First-principles data

Q: What does a photovoltaic cell's simulation (drift-diffusion, with HSE06's gap and AMSET on r2SCAN's bands) give for ordered Mg0.25Cd0.25Zn0.5Te (I-4, No. 82) (light: lamp, lifetime: 1, gap: HSE06, bands: semilocal)?
A: The power conversion efficiency under lamp illumination is 19.8 %, the PV cell open circuit voltage under lamp irradiation is 1.06 V, the short-circuit current density Jsc normalized to lamp irradiance is 230 mA/W and the J–V curve fill factor under lamp irradiation is 81 %.

Task: estimate the revTPSS result for In1 Ni2 Y1 (Pmma, No. 51).
Answer: mass density 7.74 g/cm3 and DOS at EF 0.70 per eV per atom

Q: What does r2SCAN give for O7 Pt2 Y2 (Fd-3m, No. 227)?
A: The shear elastic modulus is 103 GPa and the E-modulus is 266 GPa.

Task: estimate the r2SCAN result for Cu1 S1 Sc2 (R-3m, No. 166).
Answer: formation energy -1.1 eV per atom

Q: What does r2SCAN give for GaTi8N4 (I4/m)?
A: The formation energy is -1.4 eV per atom.

Task: estimate the r2SCAN result for Mg3 Ni8 U1 (R3m, No. 160) (no spin).
Answer: bulk modulus B 151 GPa

Task: estimate the r2SCAN+rVV10 result for Ge1 I8 In2 (C2/m, No. 12).
Answer: bulk modulus B 10 GPa

Task: estimate the r2SCAN result for Mn4 Ru1 W5(102) surface (P4/mmm, No. 123).
Answer: surface energy 2.8 J/m2

Q: What does r2SCAN give for lithium metaplumbate (C2/c, No. 15)?
A: The mass density is 6.97 g/cm3, the formation energy ΔEcp relative to the most competing phases is -36 meV per atom and the cohesive energy Ec is 4.00 eV per atom.

Task: estimate the HSE06 result for strontium metavanadate (Pbcn, No. 60).
Answer: Young's modulus calculated with HSE06 117 GPa, shear elastic modulus 45.2 GPa and bulk modulus calculated with the HSE06 hybrid functional 94 GPa

Q: What does an optimally tuned hybrid (PBE-based, with a spin-orbit correction) give for Au2 Cu1 Nb1 Te4 (P-42m, No. 111)?
A: The calculated Eg^dir − Eg (optimally tuned hybrid) is 0.50 eV.

Q: What does r2SCAN give for Fe2 Mn1 Sn3(001) surface (Cmmm, No. 65)?
A: The surface energy is 1.0 J/m2.